DFT results

amorphous InGaZnO4, O atom (bonded to 2 In and 2 Zn; to 2 In and 1 Zn without the defect; 3.96 Å from the defect) at an O vacancy (charge +2; the missing O was bonded to 1 In, 1 Ga and 2 Zn; nearest metals Zn at 2.2 Å, Zn at 2.4 Å, Ga at 2.5 Å, In at 2.6 Å and Ga at 3.5 Å) by LAK on r2SCAN geometries (remark: such values missed their lab check; a learned potential made the glass) => quadrupole coupling C_Q of ¹⁷O -3.28 MHz
SiOCN glass (H atomic fraction 11%, model stoichiometry Si40O40N18C10H14), reaction Si-O + CH3OH → Si-OCH3 + H-O of one molecule with one Si-O bond, at one 1.68 Å bond picked for a low product, with the attacked Si bonded to 2 O, 1 N and 1 C, and the leaving O to 2 Si at an angle of 153° to the bond, with the molecule beside it, before it reacts by r2SCAN+rVV10 (remark: the glass is a bond-switching model) => Bader charge of the attacked Si 3.04 e, Bader charge of the leaving O -1.63 e, Bader charge of the molecule's O -1.19 e, Bader charge of the transferred H 0.62 e
Cr at the Σ17 (530)[001] symmetric tilt boundary in bcc Mo, Γ = 1/0.87 atoms/nm² by r2SCAN (remark: this method missed its lab check) => segregation energy from a substitutional site in bulk Mo (negative if bound) (most stable site) -0.42 eV
Ge(100)-(2×1) with every dimer capped by one OH and one H, the OH groups aligned on one side of the row, N atom (in C11H24HfN3; bonded to 2 C and Hf; accepting an H bond from O; one of 2 alike) of reacted HfCp(NMe2)3 (turned into C11H24HfN3 (with H from the slab, on O)), surface coverage 0.78 nm⁻² by r2SCAN on r2SCAN+rVV10 geometries (remark: other products may be lower) => Bader charge of N (ground state) -1.26 e, Bader charge of N (with the core hole, counting its charge) -1.20 e, adsorbate's gain of Bader electrons with the core hole (which overstates the charge transfer) 0.16, range of the initial-state N 1s shifts over the like atoms (highest less lowest) 0.27 eV
S-decorated O vacancy near the interface of amorphous SiO2 on amorphous InGaZnO4, d_int = 6.4 Å (in a-InGaZnO4, from interface #1) by HISS (remark: one site in one model; a metastable level in HSE06; the glass itself may hold the carrier; includes a wider rearrangement of the stack; an unsure charge correction; the same calculation in HSE06 missed its lab check) => transition level above valence band of amorphous InGaZnO4 (+5/+4) 0.81 eV
N in an interstitial site at the commensurate RuAl(110)/low-quartz SiO2(0001) interface with O termination on the SiO2 side, solute coverage 1 atom per 1.26 nm², 10:6 coincidence cell, 0° rotation, SiO2 strained 1.1% and -1% by RPBE (remark: the same calculation in r2SCAN missed its lab check; an idealized interface, with no sites tried inside the SiO2; the partner has distorted; the host has moments that may be an artifact; the interface was relaxed in a higher electronic state; the conductor would break within itself first; the fracture surfaces are metastable; the bare oxygen-rich face may have a lower form) => Rice-Wang change in the work of separation per solute atom (negative if embrittling) (solute on the RuAl fracture surface) -0.06 eV
zinc blende GaN with Li on 16.7% of the cation sites and Ta on 16.7% of the cation sites, stress-free, one quasi-random Ga32Li8Ta8N48 cell by HSE06 on r2SCAN+rVV10 geometries (remark: this method missed its lab check) => computed band gap (counting any defect levels) 1.94 eV
Si-N cleavage reaction in the SiN_x wet etch by aqueous H3PO4 (model cluster SiF3-NHSiH3), microsolvated with 1 extra explicit H₂O, c(etchant) = 1 mol L⁻¹, associative mechanism, an alternative to the lowest path found by PBE0-D3(BJ)/SMD//B3LYP-D4 (remark: this method missed its lab check; ωB97M-V's Si-N barriers are far below those from measured etch rates) => Gibbs energy barrier at 25 °C (largest rise from the reactants or any minimum reached first) 45.6 kJ/mol